Within PBE+SOC, a (1 0 0) slab of Nb2GeSe (Imm2) (3.4 Å slab) is found to have a near-Fermi-level density of states (DOS, window half-width ≈ 0.2 eV) of 1.013 states/eV per atom.
A neutral oxygen monovacancy (VO) (next to 2 Sb) in TaK3Sb2O9 (P-3m1) (30-atom supercell, elemental reference states) was studied in DFT-PBEsol (remark: doubtful: it includes the strain energy of another functional's geometry), where its defect formation enthalpy ΔHf equals 3.2 eV.
A (11-20) slab of AgCo (P-6m2) (9.3 Å slab) was studied in DFT-PBEsol, where its near-Fermi-level density of states (DOS, window half-width ≈ 0.2 eV) equals 1.158 states/eV per atom, its spin polarisation near the Fermi level equals -75.74 % and its maximum site-projected spin moment equals 1.814 μ_B.
A (1 0 0) slab of V3B2 (P4/mbm) (11.5 Å slab) was studied in DFT (LDA), where its near-Fermi-level density of states (DOS, window half-width ≈ 0.2 eV) equals 0.644 states/eV per atom.